Task: estimate the r2SCAN+rVV10 result for a freestanding Hf₀.₅Zr₀.₅O₂ membrane with (011) faces and 8 cation layers, derived from the polar oIII polymorph (Pca2_1) (polar axis c, Hf and Zr in alternate planes, with 1 × (O added as a peroxide) on each face per 37 Å² cell, faces named by its polarization as cut) (remark: not checked against measurements; the film left that phase as it relaxed, and what it became depends on the search).
Answer: mean cation–O bond length for 3-coordinate O on the positively polarized surface 2.11 Å, average q_Bader of O bound to 3 cations (P+ face) -1.30 e, mean bond length of peroxide O bound to 2 cations (at the polarization's positive face) 2.21 Å and mean Bader charge of peroxide O bound to 2 cations (at the polarization's positive face) -0.69 e